Calculated properties

Q: What does r²SCAN+rVV10 give for the reaction SiH2Cl2(g) → SiHCl2* + H* (dissociative adsorption; SiHCl2 goes to the Si atom and H to the Ge atom) at the two atoms of one dimer (bare Si and bare Ge) on clean Si₀.₅Ge₀.₅(001)-(2×1) surface, pseudomorphically strained to Si (−2.0% strain) (2.36 nm² supercell) (remark: one random arrangement of the alloy)?
A: The ZPE shift of the forward reaction barrier, from the adsorbed state is -0.04 eV, the ZPE(TS) − ZPE(separated reactants) is -0.03 eV, the zero-point energy correction to the adsorption energy before reaction is 0.01 eV and the zero-point vibrational energy (ZPVE) correction to the reaction energy of the product relative to the separated reactants is 0.01 eV.

Task: estimate the HSE06 on r²SCAN+rVV10 geometries result for t-phase Hf₀.₅Zr₀.₅O₂ (P42/nmc) with 3.12% Ca (cation-site basis) and 1.56% compensating O vacancies (O-site basis) (Zr₁₆Hf₁₅CaO₆₃ SQS supercell, one configuration, matched to the polar phase's (111) plane at -2% biaxial strain, own lowest-energy orientation) (remark: the same calculation in r2SCAN+rVV10 missed its lab check; the tetragonal cell is distorted, and is tetragonal only on average).
Answer: total energy difference with respect to the Pca2_1 ferroelectric film 11.0 meV per formula unit

Task: estimate the LAK on r²SCAN geometries result for an O atom (bonded to 2 In and 1 Zn at 1.98 to 2.12 Å) in low-density amorphous InGaZnO₄ (4.75 g/cm³) (non-defective cell, melt-quench realization 3) (remark: such values missed their lab check; a learned potential made the glass).
Answer: electric quadrupole coupling constant C_Q of the O-17 nucleus -2.88 MHz

Q: What does r2SCAN give for the (P_{N} + Nᵢ) complex in hexagonal gallium mononitride (charge -1, atom: N with 1 P at 1.69 Å and 3 Ga at 1.83 to 2.08 Å, part of the defect)?
A: The N Bader charge q (ground state) is -1.86 e and the Δq_Bader(N) relative to the pristine bulk is -0.25 e.

Q: What does PBEsol give for wurtzite AlN containing 4.17 at.% gadolinium relative to total cations (cell relaxed to zero stress, single Al₄₆Gd₂N₄₈ SQS, all units switched together via the layered hexagonal phase) (remark: not checked against measurements)?
A: The switching barrier Eb is 197.7 meV per formula unit and the end-point energy difference of the switching path (final minus initial) at fixed dopant arrangement is 0.0 meV per formula unit.

Task: estimate the ωB97X-D3(BJ) result for gaseous InCl2I⁺ (doublet, cation of: dichloroiodoindium).
Answer: r(In-Cl) (center to ligand) 2.235 Å, indium–iodine distance 2.813 Å, Cl–In–Cl valence angle 151 degrees, smallest ∠(Cl–In–I) 104 degrees and largest angle subtended at In by Cl and I 105 degrees

Task: estimate the r²SCAN+rVV10 result for multilayer MoS₂ with 8 layers in the AbA-BcB-CaC-AbA-BcB-CaC-AbA-BcB configuration (stacking notation starts at the bottom, capitals mark anions).
Answer: lattice const. (fixed to the 1L value) 3.171 Å, electrostatic potential offset between vacuum plateaus (top minus bottom) -398.3 mV and OOP 2D polarization (positive when pointing up) -3.527 pC/m

Q: What does rev-vdW-DF2 give for the dissociation of adsorbed HCOOH into adsorbed HCOO and H on F-precovered Mo(110) (10.7 F atoms per nm²) (supercell area of 1.12 nm²) (remark: this method missed its lab check on clean surfaces' barriers; the layer has a lower arrangement that the search missed; the barrier may be too high, as the path starts above the reactants' lowest state)?
A: The ΔΔE_TS (covered − clean, each vs. gas phase) is 0.51 eV.

Q: What does binary-encounter-Bethe (BEB) theory on Hartree-Fock orbitals with an ωB97M-V threshold give for gaseous PCl2Br (name: bromodichlorophosphine) (remark: not checked against measurements)?
A: The total ionisation cross section σ_ion for 100 eV electrons is 12.2 Å², the total ionisation cross section σ_ion for 200 eV electrons is 9.30 Å², the total ionisation cross section σ_ion for 500 eV electrons is 5.27 Å² and the total ionisation cross section σ_ion for 1000 eV electrons is 3.14 Å².

Task: estimate the r²SCAN+rVV10 result for the reaction Si-C + H2O → Si-OH + H-C of one molecule with one Si-C bond in a-SiOCN (11 at.% H, Si₄₀O₄₀N₁₈C₁₀H₁₄ supercell) (at one 1.88 Å bond picked as typical, with the attacked Si bonded to 2 O, 1 N and 1 C, and the leaving C to 4 Si at angles of 105°, 111° and 122° to the bond) (remark: the glass is a bond-switching model).
Answer: ΔZPE of the pre-reaction complex (vs. free molecule + bare glass) 0.08 eV and zero-point energy correction to the transition-state energy relative to the free gas and the empty glass -0.04 eV

Q: What does r²SCAN+rVV10//rev-vdW-DF2 give for the acac-release step SiHOC(CH₃)(CHC(CH₃)(O))* ⟶ acac* + SiH* at the Ru(0001) surface (acac: acetylacetonate) (remark: the same calculation in rev-vdW-DF2 missed its lab check)?
A: The reaction barrier measured from the adsorbed reactant is 0.50 eV.

Q: What does r²SCAN+rVV10 give for EtOH adsorbed on bare TiN(111), ending in Ti (coverage 1.08 × 10¹⁴ cm⁻², molecular state) (remark: the slab's magnetism is unchecked; the slab's magnetism is probably much exaggerated; at best metastable, as a reacted form is lower in r2SCAN+rVV10)?
A: The adsorbate charge state from Bader charge analysis (net charge, electron gain negative) is -0.16 e, the change in surface work function due to the adsorbate is -1.05 eV and the absolute value of the Hirshfeld magnetic moment on the adsorbate is 0.08 μ_B.

Task: estimate the r²SCAN+rVV10//rev-vdW-DF2 result for the (011) surface of ZrSi2 [Cmcm] (outer planes as cut: Si/Si/Zr/Si2 at depths of 0.0/0.4/0.6/1.1 Å, axes: 3.7 × 14.8 × 3.7 Å) (remark: not checked against measurements; the surface reconstructs far from this termination).
Answer: E_vac − EF 4.42 eV
Experiment gives ZrSi2 (Cmcm) a work function of 3.9 eV.

Q: What does PBEsol give for wurtzite GaN containing 8.33 at.% yttrium relative to total cations ((0001) layer under equibiaxial strain of +3%, one Ga₄₄Y₄N₄₈ special quasi-random cell, domain-wall-free polarity inversion through the h-BN-like layered structure) (remark: not checked against measurements)?
A: The switching barrier Eb is 352.0 meV per formula unit and the end-point energy difference of the switching path (final minus initial) at fixed dopant arrangement is 0.3 meV per formula unit.

Q: What does r2SCAN give for an O atom (bonded to 3 In and 1 Ga; 2.52 Å from the defect) at an O vacancy holding one H (charge -1; as H on metal; the missing O was bonded to 1 In and 2 Ga; nearest metals Ga at 2.0 Å, In at 2.1 Å, Ga at 2.2 Å, Ga at 2.6 Å and Ga at 3.4 Å) in In-Ga-Zn oxide (amorphous, 2:3:1 metal atomic ratio) (remark: such values missed their lab check; a learned potential made the glass; it may ionize in a larger cell; metals trap two of the electrons, and in HSE06 such forms are almost never as stable as charge +1; the sign means little, as η is near 1)?
A: The electric quadrupole coupling constant C_Q of the O-17 nucleus is 3.09 MHz and the quadrupolar asymmetry parameter ηQ is 0.93.

Task: estimate the r²SCAN + a Boltzmann size-effect model result for dizirconium silicide [I4/mcm] (single-crystalline, (101) top surface, in-plane current with I ⟂ [11-1], specularity parameter p = 0 at all surfaces) (remark: not checked against measurements; its bulk resistivity comes from a calculation that missed its lab check).
Answer: resistivity at 295 K for a film thickness of 5 nm 59.1 μΩ cm, resistivity at 295 K for a film thickness of 10 nm 44.0 μΩ cm and resistivity at 295 K for a film thickness of 20 nm 36.0 μΩ cm